3C-SiC, Al–Al defect pair (AlSi–AlSi), 3C polytype, charge -1, spin 1/2, about C2v symmetry, nucleus: Si with 4 C at 1.85 to 1.89 Å, 3.57 Å from the atom with the most spin, mean of 4 alike by PBEsol on HSE06 geometries -> net spin on the atom (in its Voronoi cell) 0.001 electrons
Si, Ge–S defect pair (GeSi–SSi), charge +1, spin 1/2, about C3v symmetry, nucleus: Si with 3 Si at 2.35 Å and 1 Ge at 2.36 Å, 2.36 Å from the atom with the most spin, mean of 3 alike by PBEsol on HSE06 geometries -> net spin on the atom (in its Voronoi cell) 0.017 electrons
m-HfO₂, W–vacancy defect pair (WHf–VHf), charge -3, spin 1/2, about C1 symmetry, nucleus: Hf with 7 O at 2.06 to 2.25 Å, 3.48 Å from the atom with the most spin by r2SCAN on HSE06 geometries -> net spin on the atom (in its Voronoi cell) 0.003 electrons
zinc-blende GaAs (F-43m), N on As's site next to Sn on Ga's site, charge 0, spin 1/2, about C3v symmetry, nucleus: Ga with 4 As at 2.45 to 2.47 Å, 5.95 Å from the atom with the most spin, mean of 3 alike by HSE06 -> net spin on the atom (in its Voronoi cell) 0.005 electrons, net s spin on the atom (in its PAW sphere) 0.002 electrons, net p spin on the atom (in its PAW sphere) 0.003 electrons
cubic Y2O3 (Ia-3), Ca on Y's site next to Hf on Y's site, charge -1, spin 1/2, on the Y site with 6 O at a mean 2.28 Å and the Y site with 6 O at a mean 2.28 Å, about C1 symmetry, nucleus: Hf with 6 O at 2.06 to 2.20 Å, part of the defect, 3.53 Å from the atom with the most spin by PBEsol on HSE06 geometries -> net spin on the atom (in its Voronoi cell) 0.005 electrons
GaN, As–Fe defect pair (AsN–FeGa), charge 0, spin 5/2, about C3v symmetry, nucleus: Fe with 3 N at 1.95 Å and 1 As at 2.30 Å, part of the defect and with the most spin by HSE06 -> net spin on the atom (in its Voronoi cell) 4.000 electrons, net s spin on the atom (in its PAW sphere) 0.020 electrons, net p spin on the atom (in its PAW sphere) 0.089 electrons, net d spin on the atom (in its PAW sphere) 3.797 electrons
zinc-blende SiGe, Mn interstitial (Mnᵢ), an ordered alloy, charge +2, spin 5/2, about Td symmetry, nucleus: Ge with 4 Si at 2.40 to 2.47 Å and 1 Mn at 2.83 Å, 2.83 Å from the atom with the most spin, mean of 6 alike by PBEsol on HSE06 geometries -> net spin on the atom (in its Voronoi cell) 0.043 electrons
HfZrO4 (Pc), C on O's site next to Mg on Hf's site, polar orthorhombic phase, Hf and Zr in alternate (001) planes, charge -1, spin 1/2, on the O site with 2 Hf and 1 Zr at a mean 2.11 Å, about C1 symmetry, nucleus: Hf with 6 O at 2.10 to 2.38 Å and 1 C at 2.21 Å, 2.21 Å from the atom with the most spin by r2SCAN on HSE06 geometries -> net spin on the atom (in its Voronoi cell) 0.051 electrons
Si₂N₂O (Cmc2₁), P–P defect pair (PSi–PSi), charge -1, spin 1/2, about C1 symmetry, nucleus: P with 1 O at 1.62 Å and 1 N at 1.73 Å, part of the defect and with the most spin by DD-PBE0 on HSE06 geometries (remark: this charge is never the stable one) -> net spin on the atom (in its Voronoi cell) 0.690 electrons
sapphire (Al₂O₃), Mg–Cu defect pair (Mg(Al)–Cuᵢ), charge -1, spin 1/2, about C3 symmetry, nucleus: Cu with 2 Al at 2.12 to 2.35 Å and 6 O at 2.14 to 2.18 Å, part of the defect, 2.12 Å from the atom with the most spin by PBEsol on HSE06 geometries (remark: this charge is never the stable one) -> net spin on the atom (in its Voronoi cell) 0.192 electrons
β-Ga₂O₃, Li–Sn defect pair (LiGa–SnGa), charge +1, spin 1, on the Ga site with 4 O at a mean 1.84 Å and the Ga site with 6 O at a mean 2.00 Å, about Cs symmetry, nucleus: Ga with 4 O at 1.82 to 1.86 Å, 3.31 Å from the atom with the most spin, mean of 2 alike by HSE06 -> net spin on the atom (in its Voronoi cell) -0.002 electrons, net s spin on the atom (in its PAW sphere) -0.001 electrons, net p spin on the atom (in its PAW sphere) -0.001 electrons
A-type La₂O₃, Hf–H defect pair (Hf(La)–Hᵢ), charge -1, spin 1/2, about Cs symmetry, nucleus: Hf with 5 O at 2.05 to 2.12 Å and 1 H at 2.10 Å, part of the defect, 4.13 Å from the atom with the most spin by HSE06 (remark: a lower, rearranged state exists; the cell is far too small for this state) -> net spin on the atom (in its Voronoi cell) 0.003 electrons, net d spin on the atom (in its PAW sphere) 0.002 electrons
β-Si₃N₄, C–Ti defect pair (CSi–TiSi), charge -1, spin 1/2, about Cs symmetry, nucleus: Si with 4 N at 1.67 to 1.75 Å, 3.01 Å from the atom with the most spin, mean of 2 alike by PBEsol on HSE06 geometries -> net spin on the atom (in its Voronoi cell) 0.007 electrons
diamond (C), Be–vacancy defect pair (BeC–VC), charge -1, spin 1/2, about Cs symmetry, nucleus: C with 3 C at 1.51 to 1.53 Å, 2.69 Å from the atom with the most spin, mean of 2 alike by r2SCAN on HSE06 geometries -> net spin on the atom (in its Voronoi cell) 0.148 electrons
wurtzite AlN (P63mc), Fe on Al's site, charge -1, spin 2, about Cs symmetry, nucleus: Fe with 4 N at 2.02 to 2.08 Å, part of the defect and with the most spin by HSE06 -> net spin on the atom (in its Voronoi cell) 3.621 electrons, net s spin on the atom (in its PAW sphere) 0.022 electrons, net p spin on the atom (in its PAW sphere) 0.065 electrons, net d spin on the atom (in its PAW sphere) 3.427 electrons
cassiterite (SnO₂), Ta–vacancy defect pair (TaSn–VSn), charge -2, spin 1/2, about C1 symmetry, nucleus: Sn with 6 O at 1.93 to 2.12 Å, 2.1 Å from the atom with the most spin by r2SCAN on HSE06 geometries -> net spin on the atom (in its Voronoi cell) -0.006 electrons
GaP, Si–H defect pair (Si(Ga)–Hᵢ), charge +1, spin 1/2, about C3v symmetry, nucleus: Ga with 4 P at 2.34 to 2.35 Å, 2.34 Å from the atom with the most spin, mean of 3 alike by HSE06 (remark: this charge is never the stable one) -> net spin on the atom (in its Voronoi cell) 0.002 electrons, net s spin on the atom (in its PAW sphere) -0.002 electrons, net p spin on the atom (in its PAW sphere) -0.008 electrons, net d spin on the atom (in its PAW sphere) 0.007 electrons